Computed values

According to optB88-vdW//rev-vdW-DF2, the reaction Co(iPr-dad)2* → Co(CH3CH(CH3)NCHCNCH(CH3)CH3)(iPr-dad)* + H* on Co/Si-terminated CoSi(100) precovered with 20.5 Co per nm² (1.56 nm² cell, iPr-dad: 1,4-diisopropyl-1,4-diazabutadiene) (remark: the same calculation in rev-vdW-DF2 missed its lab check on clean surfaces' barriers; the surface itself rearranges; DFT didn't follow the whole path; it binds differently on the clean surface) has a ΔΔE_TS (covered − clean, each vs. gas phase) of -2.46 eV.

At the r²SCAN+rVV10//rev-vdW-DF2 level, the reaction AlH(CH3)2* → AlH(CH3)* + CH3* on Al-terminated θ-CuAl2(001) precovered with 1.1 iPr-amd per nm² (1.83 nm² cell, iPr-amd: N,N'-diisopropylacetamidinate) (remark: the same calculation in rev-vdW-DF2 missed its lab check on clean surfaces' barriers; the clean surface's cell may differ in width) shows a ΔΔE_TS (covered − clean, each vs. gas phase) of 0.04 eV.

According to RPBE//rev-vdW-DF2, the decomposition of HCHO* to HCO* + H* over Mo(110) in the presence of coadsorbed cyclopentadienyl (Cp) at 2.3 nm⁻² (surface cell area 1.75 nm²) (remark: the clean surface's cell may differ in width) has a ΔΔE_TS (covered − clean, each vs. gas phase) of 0.23 eV.

According to optB88-vdW//rev-vdW-DF2, the reaction Ru(dmbd)(CO)3* → Ru(CH3C(CH)C(CH2)CH3)(CO)3* + H* on Ru(10-15) precovered with 5.9 O per nm² (1.69 nm² cell, dmbd: 2,3-dimethylbutadiene) (remark: the same calculation in rev-vdW-DF2 missed its lab check on clean surfaces' barriers; the search may have missed a lower arrangement of the layer; the clean surface was searched harder than the layer; it binds differently on the clean surface) has a ΔΔE_TS (covered − clean, each vs. gas phase) of 2.33 eV.

According to RPBE//rev-vdW-DF2, the reaction SiH3Cl* → SiH2Cl* + H* on Ru/Si-terminated CsCl-type RuSi(110) precovered with 2.1 tmm per nm² (0.97 nm² cell, tmm: trimethylenemethane) (remark: the clean surface's value is doubtful) has a ΔΔE_TS (covered − clean, each vs. gas phase) of 0.04 eV.

At the r²SCAN+rVV10//rev-vdW-DF2 level, the reaction CH3OH* → CH3* + OH* on Rh(111) precovered with 2.5 Me-amd per nm² (1.57 nm² cell, Me-amd: N,N'-dimethylacetamidinate) (remark: the same calculation in rev-vdW-DF2 missed its lab check on clean surfaces' barriers; the barrier may be too high, as the path starts above the reactants' lowest state; the slab's lower magnetic state isn't used; it binds differently on the clean surface; the clean surface's cell may differ in width) shows a ΔΔE_TS (covered − clean, each vs. gas phase) of 0.03 eV.

At the optB88-vdW//rev-vdW-DF2 level, the reaction WO2Cl2* → WO2Cl* + Cl* on Si-terminated tetragonal WSi2(112) precovered with 12.9 O per nm² (1.24 nm² cell) (remark: the same calculation in rev-vdW-DF2 missed its lab check on clean surfaces' barriers; the surface itself rearranges; may include a further rebuilding of the surface; it binds differently on the clean surface) shows a ΔΔE_TS (covered − clean, each vs. gas phase) of 1.95 eV.

According to RPBE//rev-vdW-DF2, the reaction SiH₃CH₃* → CH₃* + SiH₃* on Si-terminated tetragonal MoSi₂(112) precovered with 12.1 O per nm² (surface cell area 1.24 nm²) (remark: the layer has a lower arrangement that the search missed; the surface itself rearranges; may include a further rebuilding of the surface; only an estimate, as no saddle converged; it binds differently on the clean surface) has a ΔΔE_TS (covered − clean, each vs. gas phase) of 0.11 eV.